DFT results

Task: estimate the ωB97M(2)//PBE0-D3(BJ) result for the gas-phase reaction Co(mmp)3 → Co(mmp)2 + mmp (mmp: 1-methoxy-2-methyl-2-propoxo) (remark: not checked against measurements; a ground state's spin is unsure).
Answer: BDE at 298 K 197.6 kJ mol⁻¹

Task: estimate the CCSD(T)//PBE0-D3(BJ) result for the gas-phase reaction Mn(SiH3)(CO)5 → Mn(SiH3)(CO)4 + CO (remark: a large T1 diagnostic).
Answer: BDE at 298 K 191.6 kJ mol⁻¹

Task: estimate the ωB97M-V//PBE0-D3(BJ) result for the gas-phase reaction Sb(NMe2) → Sb + NMe2 (remark: not checked against measurements; a ground state's spin is unsure).
Answer: BDE at 298 K 184.5 kJ mol⁻¹, Gibbs free energy of reaction at 298 K and 1 bar 149 kJ mol⁻¹, Gibbs free energy of reaction at 500 K and 1 bar 125 kJ mol⁻¹ and Gibbs free energy of reaction at 700 K and 1 bar 101 kJ mol⁻¹

Task: estimate the ωB97M(2)//PBE0-D3(BJ) result for the gas-phase reaction WF → W + F (remark: a ground state's spin is unsure).
Answer: BDE at 298 K 526.7 kJ mol⁻¹

Task: estimate the r²SCAN-D4//PBE0-D3(BJ) result for the gas-phase reaction GeBr → Ge + Br.
Answer: BDE at 298 K 346.5 kJ mol⁻¹

Task: estimate the CCSD(T)//PBE0-D3(BJ) result for the gas-phase reaction TeMe(SH) → TeMe + SH (remark: not checked against measurements; spin-orbit coupling is treated only roughly).
Answer: BDE at 298 K 214.5 kJ mol⁻¹

Task: estimate the PBE0-D3(BJ) result for the gas-phase reaction Hf(iBu)Cl3 → HfCl3 + iBu (remark: not checked against measurements).
Answer: BDE at 298 K 299.9 kJ mol⁻¹ and entropy change of the reaction at 298 K and 1 bar 190 J/(mol K)

Q: What does r²SCAN-D4//PBE0-D3(BJ) give for the gas-phase reaction ZrF3(OH) → ZrF2(OH) + F (remark: not checked against measurements)?
A: The BDE at 298 K is 649.1 kJ mol⁻¹.

Q: What does ωB97M(2)//PBE0-D3(BJ) give for the gas-phase reaction Ti(NHMe)(NMe2)3 → Ti(NMe2)3 + NHMe (remark: not checked against measurements)?
A: The BDE at 298 K is 359.1 kJ mol⁻¹.

Q: What does CCSD(T)//PBE0-D3(BJ) give for the gas-phase reaction BH2(CF3) → BH2 + CF3 (remark: not checked against measurements)?
A: The BDE at 298 K is 428.9 kJ mol⁻¹.

Task: estimate the PBE0-D3(BJ) result for the gas-phase reaction Zr(NMe2)4(PH3) → Zr(NMe2)4 + PH3 (remark: not checked against measurements).
Answer: BDE at 298 K 21.4 kJ mol⁻¹ and entropy change of the reaction at 298 K and 1 bar 147 J/(mol K)

Q: What does PBE0-D3(BJ) give for the gas-phase reaction ZnCl(Me-amd) → Zn(Me-amd) + Cl (Me-amd: N,N'-dimethylacetamidinato)?
A: The BDE at 298 K is 449.7 kJ mol⁻¹ and the entropy change of the reaction at 298 K and 1 bar is 134 J/(mol K).

Task: estimate the CCSD(T)//PBE0-D3(BJ) result for the gas-phase reaction LaCp2(OtBu) → LaCp2 + OtBu (remark: not checked against measurements; a large T1 diagnostic).
Answer: BDE at 298 K 489.5 kJ mol⁻¹

Task: estimate the ωB97M-V//PBE0-D3(BJ) result for the gas-phase reaction Zr(OEt)4 → Zr(OEt)3 + OEt (remark: not checked against measurements).
Answer: BDE at 298 K 467.3 kJ mol⁻¹, Gibbs free energy of reaction at 298 K and 1 bar 403 kJ mol⁻¹, Gibbs free energy of reaction at 500 K and 1 bar 356 kJ mol⁻¹ and Gibbs free energy of reaction at 700 K and 1 bar 309 kJ mol⁻¹

Task: estimate the PBE0-D3(BJ) result for the gas-phase reaction Mo(NtBu)2(OEt)2 → Mo(NtBu)2(OEt) + OEt (remark: not checked against measurements).
Answer: BDE at 298 K 369.0 kJ mol⁻¹ and entropy change of the reaction at 298 K and 1 bar 219 J/(mol K)

Q: What does CCSD(T)//PBE0-D3(BJ) give for the gas-phase reaction PMe2 → PMe + Me?
A: The BDE at 298 K is 277.7 kJ mol⁻¹.